DFT results

formula & symmetry & case & method & remark & result \\
\hline
TiHf$_{2}$S$_{4}$Se$_{2}$ & - & neutral Se-on-S antisite (next to 2 Hf and 1 Ti) in a sheet, 27-atom simulation cell, with respect to the elemental phases & PET-OMat-S (machine-learned potential) & - & defect formation energy 0.35 eV \\
FeLaCN & P4/nmm, no. 129 & Ga dopant on a Fe site, 1-in-8 replacement & DFT-PBEsol & doubtful: the cells may be in different spin or electronic states, so their differences needn't come from the stated change & substitution energy 1.86 eV \\
SnGaMg$_{14}$ & P$\bar{6}$m2, no. 187 & neutral Ga-on-Mg antisite (next to 12 Mg), supercell size: 32 atoms & DFT-r2SCAN & - & density of states within about 0.4 eV of the Fermi level 0.390 states/eV per atom \\
ordered RuCo$_{4}$In$_{2.5}$Ga$_{0.5}$ & I4/mmm, no. 139 & - & DFT-r2SCAN & - & density of states within about 0.4 eV of the Fermi level 0.568 states/eV per atom; spin polarisation near the Fermi level -17.91 %; largest spin moment on one atom 1.749 μB \\
Nb$_{2}$TaTiC$_{3}$ & R3m, no. 160 & - & DFT-HSE06 & - & density of states within about 0.2 eV of the Fermi level 0.379 states/eV per atom \\
Ag2HPO4 & P3112 & Ni substituting for Ag (5-fold site), 1 in 6 & DFT-HSE06 & doubtful: the moment doesn't fit the electron count, so bands are partly filled on this k-mesh & calculated widest gap near the Fermi level 1.289 eV; calculated gap between filled and empty levels 0.000 eV; net spin moment of the cell 1.5 μB; largest spin moment on one atom 1.740 μB \\
Sc$_{2}$GeN & R$\bar{3}$m, no. 166 & - & DFT-PBEsol & - & density of states within about 0.4 eV of the Fermi level 0.291 states/eV per atom \\
Sb2AsS2 & C2/m & Rh substituting for Sb (3-fold site), 1 in 12 & DFT (LDA) & doubtful: it includes the strain energy of another functional's geometry & substitution energy 0.70 eV \\
AlGa$_{6}$N$_{7}$ & R3m, no. 160 & - & DFT-HSE06 & doubtful: it includes the strain energy of another functional's geometry & energy of formation -0.73 eV per atom \\
MgRhIn2 & Cmcm & (001) surface, 16.8 Å film & HSEsol & doubtful: it includes the strain energy of another functional's geometry & surface energy 1.19 J/m² \\
Al$_{4}$Ga$_{3}$N$_{7}$ & C2/m, no. 12 & neutral Ga-site vacancy (site 2 of 2), 42-atom simulation cell, with respect to the elemental phases & DFT-PBEsol & doubtful & defect formation energy 4.82 eV \\
TiTaZnC & R3m & (11-20) surface, 9.2 Å film & HISS+SOC & - & work function 3.21 eV \\